According to r²SCAN with semicore states, an O atom (bonded to 2 In and 1 Ga at 1.84 to 2.11 Å) in a-InGaZnO4 obtained at a quenching rate of 270 K ps⁻¹ (pristine structure from quench run 7) (remark: such values missed their lab check; a learned potential made the glass) has a quadrupole coupling C_Q of ¹⁷O of 6.02 MHz.